First-principles data

compound	space group	system	theory	remark	γ_surf [J/m²]
Ca3(BO3)2	R-3c	(01-12) surface	DFT-r2SCAN	-	0.8
wolframite-type magnesium tungstate (100) surface	-	-	r²SCAN+rVV10	may be polar	3.7
NiIn2O4 (100) surface	Imma, No. 74	-	DFT-r2SCAN	-	1.4
Zr4SiC2 (10-11) surface	P63/mmc, No. 194	-	DFT-r2SCAN	-	1.9
potassium metatitanate (221) surface	Cmcm, No. 63	-	r²SCAN+rVV10	-	0.7
Zr5Tl2C3 (01-15) surface	R-3m, No. 166	-	DFT-r2SCAN	-	1.9
TaBeGa	Imma	(110) surface	DFT-r2SCAN	-	2.5
CaLaCoNbO6 (10-1) surface	Pc, No. 7	-	DFT-r2SCAN	-	1.3
Ag2InAlTe2Se2 (11-1) surface	C2, No. 5	-	r²SCAN+rVV10	-	0.4
Dy3Cu6Sn5 (031) surface	Immm, No. 71	-	r²SCAN+rVV10	-	1.2
Magnéli phase tetravanadium heptoxide (134) surface	-	-	r²SCAN+U+rVV10	-	1.4
Sc5Ge4	Pnma	(101) surface	r²SCAN+rVV10	-	1.5
AgZnGaTe3 (105) surface	I-42d, No. 122	-	DFT-r2SCAN	perhaps lowered by a distortion	0.3
CdZnGe2As4 (101) surface	I-4, No. 82	-	DFT-r2SCAN	-	0.6
Mg5Rh6Ge (123) surface	Immm, No. 71	-	DFT-r2SCAN	-	1.7
germanium nitride (10-11) surface	P31c, No. 159	-	DFT-r2SCAN	may be polar	2.2
Pr2InGe2 (201) surface	P4/mbm, No. 127	-	DFT-r2SCAN	-	0.9
TiAlSi (021) surface	Cmcm, No. 63	-	DFT-r2SCAN	-	1.7
Tl2PdBr4 (211) surface	P4/mmm, No. 123	-	r²SCAN+rVV10	-	0.2
lanthanum heptatantalate (10-10) surface	P-6c2, No. 188	-	DFT-r2SCAN	-	1.2
MgPt5Si (112) surface	P4/mmm, No. 123	-	DFT-r2SCAN	-	1.7
Hf14ZrMoO32	P1	(001) surface	DFT-r2SCAN	-	1.6
TiNbTc2	Fm-3m	(331) surface	DFT-r2SCAN	-	3.1
CuHg2AlTe4 (001) surface	I-42m, No. 121	another cut	DFT-r2SCAN	-	0.8